Simulation summary

compound; space group; system; theory; remark; result; lab value
Sn₂GeSeTe₂; P3m1; -; MACE-MPA-0 (machine-learned potential); -; bulk modulus 25 GPa; -
Cs₃RbAs₄O₈; Pm; -; DFT (PBEsol); -; volume 22 Å³/atom; -
SnSi₂; P3m1; neutral vacant silicon site (Va_Si) (next to 1 Si and 3 Sn), 24-atom cell, Si-rich; DFT (r2SCAN); doubtful: it includes the strain energy of another functional's geometry; defect formation energy 2.0 eV; -
BeTa₂; I4/mcm; -; revPBE; doubtful: it includes the strain energy of another functional's geometry; energy of formation -0.2 eV/atom; -
AlGaN₂; P4/mmm; -; HSE06@PBE; -; calculated band gap 2.4 eV; -
IrCuAl₂(110) slab; Cmme; 10.8 Å film; r2SCAN+SOC; -; work function 4.8 eV; -
vanadium(II) fluoride; P4₂/mnm; neutral vacant vanadium site (Va_V), 24-atom cell; DFT (PBE); -; "mean outward shift of the defect site's first shell of neighbours 0.198 Å; largest shift of a host atom 0.260 Å"; -
diamond cubic silicon(001) slab; -; 5.4 Å film, hydrogen-capped; HSE06@PBE; -; electron affinity 3.1 eV; -
NaCl-type magnesium telluride(001) slab; -; 14.9 Å film; DFT (r2SCAN); -; surface energy 0.3 J/m2; -
In₂CS; R3m; -; DFT (PBE); -; volume 22 Å³/atom; -
TaCo2Cu; P3m1; (11-20) surface, 4.0 Å film; DFT (PBE); doubtful: it includes the strain energy of another functional's geometry; surface energy 2.2 J/m2; -
SrCdGeTe₄; -; (100)-oriented slab, about 13 Å thick (on the ordered crystal's own axes), with Se for the outermost Te; DFT (r2SCAN); -; calculated band gap 1.0 eV; -
rutile tin dioxide(100) slab; -; 11.9 Å film; PBEsol+D3(BJ); -; calculated band gap 1.5 eV; bulk SnO2 (tetragonal, P42/mnm): band gap = 3.54 eV (300 K)
CaZrSi₂; Amm2; -; DFT (PBEsol); doubtful: it includes the strain energy of another functional's geometry; energy of formation -0.6 eV/atom; -
L12 HfRh₃(111) slab; -; 6.8 Å film; PET-OMat-S (machine-learned potential); -; surface energy 2.0 J/m2; -
chalcopyrite MgSnAs₂(110) slab; I4̄2d; 6.5 Å film; DFT (PBE); -; surface energy 0.6 J/m2; -